When O adatom on Ru(0001) precovered with 10.1 O atoms per nm² (surface cell area 1.59 nm²) is calculated with rev-vdW-DF2, the nearest-neighbour O_ads–Ru_surf distance is 2.02 Å.